KNa2Cl3 (potassium sodium chloride) in No. 71 by PET-OMat-S (machine-learned potential) => Hill-averaged shear modulus GH 11.07 GPa, polycrystalline Young's modulus (Hill) 27.97 GPa, VRH Poisson's ratio 0.263, polycrystalline longitudinal sound velocity 4.141 km/s, polycrystalline shear wave velocity 2.347 km/s, elastic Debye temperature θD 261.1 K
B3 AlAs by PBE0@PBE => computed widest gap in the density of states around EF 3.113 eV, computed electronic gap between occupied and empty levels 3.113 eV [experiment: band gap = 2.15 eV (zincblende, 298 K)]
Mo6PtAl intermetallic in No. 200 by DFT (PBEsol) => a-axis lattice constant 4.937 Å
Mo3SSe4Te in No. 8, Sb_Se (site 1 of 4), 1 of 12 replaced by PBE+D3(BJ) => a-axis lattice constant 12.74 Å, b lattice parameter 3.324 Å, unit-cell parameter c 9.907 Å, average distance from the impurity site to the 3 nearest atoms 2.708 Å, change in average atomic volume -0.247 %
GeSi5N8 in No. 82, neutral V_Si (site 1 of 2), supercell of 28 atoms by RPBE => total spin moment ms of the cell 4 μ_B, highest spin magnetic moment among all atomic sites 0.431 μ_B
ZrTiPt2Si4 in Pm, neutral Si vacancy (site 1 of 4), 32-atom cell by DFT (PBE) => average outward displacement of the defect's nearest neighbors -0.045 Å, largest displacement of a host atom 0.308 Å
SnSi2Ge3 in No. 156, Bi_Si (site 2 of 2), 1 of 8 replaced by vdW-DF2 => DOS near EF (about ±0.4 eV) 0.143 states/eV per atom
TaNbN2 (tantalum niobium nitride) in No. 44, (1 0 0) facet, 8.8 Å thin film by DFT (PBEsol) => specific surface energy 3.4 J/m^2
FeCo4 intermetallic in No. 139 by MACE-MPA-0 (machine-learned potential) => average volume per atom 11 A^3/atom
Sb2SSeI2 in No. 26, 2D slab, 1 layer thick by HSE06@PBE => computed minimum vertical band gap 2.415 eV
ZrGaH3 in Cmcm, (001) surface, 10.9 Å film by DFT (PBEsol) (remark: doubtful: the cells may differ in a second way, such as a distortion that only some of them made, so their differences needn't come from the stated change) => specific surface energy 0.7 J/m^2
CoNiGeSi(0 1 0) surface in No. 26, 17.5 Å thin film by DFT (r2SCAN) => mean nearest-neighbour distance 2.271 Å, film thickness t from the outermost nuclear positions 16.18 Å, smallest interatomic separation 2.213 Å
Sc2Al3In3O12 (scandium aluminum indium oxide) in No. 146 by r²SCAN+rVV10 (remark: doubtful: it includes the strain energy of another functional's geometry) => mixing energy relative to ScIn3O6 and ScAl3O6 in the R3 structure 40.77 meV atom⁻¹
2H-NbS2 in No. 194, neutral V_Nb, supercell of 24 atoms by rev-vdW-DF2 => average outward displacement of the defect's nearest neighbors 0.035 Å, largest displacement of a host atom 0.067 Å
Ta3Ti intermetallic in No. 225, (1 1 0) facet, 9.3 Å thin film by DFT (PBE) => work function Φ 4.7 eV
Sc5InN6 (scandium indium nitride) in No. 10, neutral V_Sc (site 2 of 3), pure-element reservoirs, 24-atom supercell by PET-OMat-S (machine-learned potential) => defect formation energy 9.2 eV
BiSbSTe2 in No. 160, 2D slab, 2L by DFT (LDA) => computed VBM–CBM gap 0.3 eV
NiAs-type SnCu, Zn_Cu, 1 of 16 replaced by DFT (PBE) => DOS near EF (about ±0.4 eV) 0.314 states/eV per atom
rutile HfO2 in P42/mnm, C substituting for O, 1 in 16 by DFT (PBEsol) => ΔE_sub 9.5 eV
SnGe (tin germanide) in No. 44, (0 1 0) facet, 13.1 Å thick hydrogen-passivated film by DFT (PBEsol) => valence band maximum below the vacuum level 4.2 eV
Sb2Te2S, 2D slab by HSE06+D3(BJ) (remark: doubtful: it includes the strain energy of another functional's geometry) => E_mix (reference: Sb2Te3 and Sb2S3 sheets of the same type) 18.46 meV atom⁻¹
LaB4C2 in No. 38 by DFT (PBE) => a-axis lattice constant 3.963 Å, b lattice parameter 6.005 Å, unit-cell parameter c 5.676 Å
Ga6P5As in No. 146, Pb_Ga (site 3 of 4), 1 of 12 replaced by PW91 (remark: doubtful: it includes the strain energy of another functional's geometry) => ΔE_sub 2.0 eV
MnFeTe2 (manganese iron telluride) in No. 164, (10-10) facet, 14.4 Å thin film by DFT (PBE) (remark: doubtful) => DOS near EF (about ±0.2 eV) 0.707 states/eV per atom, degree of spin polarisation around EF -4.94 %
GeTe, slab model of the (11-20) surface, thickness of about 8 Å, with substitution of the outermost Ge by Sn by rev-vdW-DF2 => electron affinity (EA) 4.1 eV
Ni2P2S3Te3 in No. 8 by rev-vdW-DF2 => a-axis lattice constant 6.209 Å, b lattice parameter 11.29 Å, unit-cell parameter c 6.587 Å, volumetric mass density 4.929 g/cm³, mean nearest-neighbour distance 2.246 Å, interaxial angle β in the conventional cell 106.1 degrees
CaC2-type BaO2(0 0 1) surface, 13.5 Å thin film by DFT (PBEsol) => valence band maximum below the vacuum level 4.4 eV
MgZnO2 (magnesium zinc oxide) in No. 160, (11-20) facet, 6.5 Å thin film by DFT (r2SCAN) => electron affinity (EA) 3.4 eV
NbMo2 intermetallic in No. 164 by PW91 => DOS near EF (about ±0.2 eV) 0.563 states/eV per atom
antiperovskite Ca3PbO in No. 221 by WC (remark: doubtful) => Hill-averaged shear modulus GH 46.00 GPa, polycrystalline Young's modulus (Hill) 109.4 GPa, elastic stiffness c11 106.1 GPa, elastic stiffness c12 34.89 GPa, elastic stiffness c44 54.59 GPa, VRH Poisson's ratio 0.189
SnPbS2 (tin lead sulfide) in No. 123, (1 1 0) facet, 5.9 Å thin film by DFT (LDA) => specific surface energy 0.2 J/m^2
wurtzite CdSe(10-10) surface in No. 186, 14.9 Å thin film by HSE06@PBE => valence band maximum below the vacuum level 6.2 eV [experiment: CdSe (wurtzite, P63mc): ionisation energy = 6.5 eV]